GGA-PBEsol predicts that a (110) slab of anatase titanium(IV) oxide (I4<sub>1</sub>/amd) (8.0 Å thick layer) has a surface energy γ of 1.16 J/m^2. As measured, TiO2 (anatase, I41/amd) has a mean surface energy of 0.7 J/m².
CHGNet 0.3.0 (machine-learned potential) predicts that a (001) slab of β-iron monoboride (4.0 Å thick layer) has a surface energy γ of 1.87 J/m^2.
vdW-DF gives a (010) slab of MgCdZn<sub>2</sub>O<sub>4</sub> (Amm2) (11.8 Å thick layer) (remark: doubtful: it includes the strain energy of another functional's geometry) a surface energy γ of 2.32 J/m^2.
SevenNet-0 (machine-learned potential) predicts that a (11-20) slab of In<sub>2</sub>GaPAs<sub>2</sub> (P3m1) (6.3 Å thick layer) has a surface energy γ of 0.47 J/m^2.
SCAN predicts that a (10-10) slab of wurtzite indium monophosphide (P6<sub>3</sub>mc) (14.6 Å thick layer) (remark: doubtful: it includes the strain energy of another functional's geometry) has a surface energy γ of 0.64 J/m^2. Experiment gives InP (F-43m) a surface energy of 0.86 J/m² (single crystal, (110) face, indentation bend fracture).
SevenNet-0+D3(BJ) (machine-learned potential) predicts that a (110) slab of rock-salt strontium monoxide (5.4 Å thick layer) has a surface energy γ of 1.48 J/m^2.
MACE-MPA-0+D3(BJ) (machine-learned potential) gives a (010) slab of diniobium pentoxide (Nb<sub>2</sub>O<sub>5</sub>) (Pmmn) (12.9 Å thick layer) a surface energy γ of 0.91 J/m^2.
GGA-PBE gives the (0001) surface of beta-MoSi2 (P6222) (11.0 Å film) (remark: doubtful: it includes the strain energy of another functional's geometry) a surface energy γ of 2.02 J/m^2.
GGA-PBE predicts that a (010) slab of TaNbP<sub>4</sub> (Cm) (9.7 Å thick layer) (remark: doubtful: it includes the strain energy of another functional's geometry) has a surface energy γ of 1.94 J/m^2.
LDA gives the (100) surface of orthorhombic PdSe2 (Pbca) (15.8 Å film) (remark: doubtful: it includes the strain energy of another functional's geometry) a surface energy γ of 0.65 J/m^2.
GGA-PBE predicts that a (10-10) slab of Pd<sub>3</sub>CuSn<sub>4</sub> (P-3m1) (10.7 Å thick layer) has a surface energy γ of 0.82 J/m^2.
GGA-PBE predicts that the (010) surface of Ga4AlAs5 (Cm) (4.1 Å film) has a surface energy γ of 0.47 J/m^2.
PET-OMAD-S (machine-learned potential) gives a (11-20) slab of Ga<sub>2</sub>NAs (P3m1) (5.4 Å thick layer) a surface energy γ of 0.38 J/m^2.
GGA-PBE gives a (100) slab of ScNi<sub>2</sub>Si<sub>2</sub> (I4/mmm) (3.8 Å thick layer) a surface energy γ of 1.76 J/m^2.
GGA-PBE gives a (010) slab of TaTiO<sub>4</sub> (Cmmm) (10.2 Å thick layer) a surface energy γ of 0.45 J/m^2.
r²SCAN predicts that a (110) slab of NbRu<sub>2</sub>Ti (Fm-3m) (4.4 Å thick layer) (remark: doubtful: it includes the strain energy of another functional's geometry) has a surface energy γ of 2.21 J/m^2.
GGA-PBE gives a (001) slab of galena (lead monosulfide) (Fm-3m) (15.0 Å thick layer) a surface energy γ of 0.19 J/m^2.
PET-OMat-S (machine-learned potential) predicts that a (100) slab of CuNiAl (I4mm) (4.4 Å thick layer) has a surface energy γ of 1.95 J/m^2.
vdW-DF-C09 gives a (11-20) slab of WAlN<sub>2</sub> (P3m1) (7.5 Å thick layer) (remark: doubtful: it includes the strain energy of another functional's geometry) a surface energy γ of 1.81 J/m^2.
GGA-PBEsol gives a (001) slab of scheelite-type sodium rhenate(VII) (8.7 Å thick layer) a surface energy γ of 0.19 J/m^2.
PW91 predicts that the (110) surface of rock-salt TiN (Fm-3m) (10.4 Å film) (remark: doubtful: it includes the strain energy of another functional's geometry) has a surface energy γ of 2.68 J/m^2.
PET-OMat-S (machine-learned potential) gives the (110) surface of rock-salt ZnO (Fm-3m) (6.1 Å film) a surface energy γ of 1.29 J/m^2.
EAM (force field) gives a (100) slab of PdAg<sub>2</sub> (C2/m) (9.2 Å thick layer) a surface energy γ of 1.07 J/m^2.
vdW-DF-cx gives a (11-20) slab of LiCrSSe (R3m) (3.6 Å thick layer) a surface energy γ of 0.84 J/m^2.
PET-OMAD-S (machine-learned potential) gives the (110) surface of α-SnS (Pnma) (7.6 Å film) a surface energy γ of 0.35 J/m^2.
GGA-PBE predicts that a (100) slab of LiBaGaP<sub>2</sub> (I-4m2) (6.0 Å thick layer) (remark: doubtful: it includes the strain energy of another functional's geometry) has a surface energy γ of 0.95 J/m^2.
GGA-PBEsol gives the (010) surface of Zn3S2Se (Imm2) (11.6 Å film) a surface energy γ of 0.53 J/m^2.
MACE-MPA-0 (machine-learned potential) gives a (010) slab of MgCd<sub>3</sub>O<sub>4</sub> (Amm2) (8.7 Å thick layer) a surface energy γ of 1.59 J/m^2.
r²SCAN predicts that a (010) slab of ferroelectric orthorhombic zirconium(IV) oxide (10.2 Å thick layer) has a surface energy γ of 1.91 J/m^2. As measured, ZrO2 (phase not stated) has a mean surface energy of 0.6 J/m².
PW91 predicts that a (11-20) slab of Mg<sub>2</sub>Zn<sub>3</sub>S<sub>3</sub>Se<sub>2</sub> (R3m) (3.9 Å thick layer) (remark: doubtful: it includes the strain energy of another functional's geometry) has a surface energy γ of 0.41 J/m^2.
GGA-PBEsol gives a (010) slab of In<sub>2</sub>GaP<sub>2</sub>As (Imm2) (12.3 Å thick layer) a surface energy γ of 0.71 J/m^2.
AM05 predicts that a (11-20) slab of HgZnS<sub>2</sub> (R3m) (4.0 Å thick layer) has a surface energy γ of 0.29 J/m^2.